Computed values

compound, system, theory, remark, result
the reaction NH3* → NH2* + H* on Ru(10-15) precovered with 1.2 dmbd per nm², "1.69 nm² cell, dmbd: 2,3-dimethylbutadiene", r2SCAN+rVV10//rev-vdW-DF2, the same calculation in rev-vdW-DF2 missed its lab check on clean surfaces' barriers; any barrier to entering the layer is left out, transition-state energy referenced to the vapor-phase reactant -0.58 eV
decomposition of surface-bound MoO2Br2 to surface-bound MoOBr2 and O on Mo(321) with 5.4 coadsorbed Si atoms per nm², slab area 1.11 × 10⁻¹⁴ cm² per cell, optB88-vdW//rev-vdW-DF2, the same calculation in rev-vdW-DF2 missed its lab check on clean surfaces' barriers, "transition-state energy referenced to the vapor-phase reactant -3.69 eV; ΔE_a,app (covered − clean), with gas-phase reference states 2.47 eV"